Computed values

[HSEsol] In2ScAlN4 (Cm), (010) surface, 6.9 Å film: E_vac − E_VBM = 5.58 eV
[HSE06@PBE] HgZnSSe (11-20) (No. 156), 4.1 Å film: E_vac − E_VBM = 6.66 eV
[DFT (PBE)] cinnabar-type mercury telluride (10-10), 14.9 Å film: E_vac − E_VBM = 5.15 eV [experiment: HgTe (F-43m): ionisation energy 5.5 eV (photoelectric threshold)]
[DFT (PBE)] GeCrTe3, ultrathin sheet: E_vac − E_VBM = 4.86 eV